Calculated properties

With SevenNet-l3i5 (machine-learned potential), we obtain for SnGe3Se3Te in R3m, No. 160 (remark: without LO-TO splitting) a highest zone-center phonon frequency of 194 cm-1. With EAM (force field), we obtain for Pt7Ni2 in P-31m, No. 162 (remark: without LO-TO splitting) a highest zone-center phonon frequency of 214 cm-1. With PET-OMat-S (machine-learned potential), we obtain for BeCdSe2 in Pna21, No. 33 (remark: without LO-TO splitting) a highest zone-center phonon frequency of 488 cm-1. Calculations on Zr2Mo3Si4 in P21/c, No. 14 with MACE-MPA-0 (machine-learned potential) (remark: without LO-TO splitting) yield a highest zone-center phonon frequency of 393 cm-1. With PBEsol, we obtain for Hf3Rh2CuGaAl2 in Amm2, No. 38 (remark: without LO-TO splitting) a highest zone-center phonon frequency of 308 cm-1. With PBEsol, we obtain for CoPtCu4 in P-3m1, No. 164 (remark: without LO-TO splitting) a highest zone-center phonon frequency of 274 cm-1. Calculations on LaYBi2 in R-3m, No. 166 with PBEsol (remark: without LO-TO splitting) yield a highest zone-center phonon frequency of 158 cm-1. Calculations on Y5TeSe5 in C2/m, No. 12 with SevenNet-0 (machine-learned potential) (remark: without LO-TO splitting) yield a highest zone-center phonon frequency of 222 cm-1.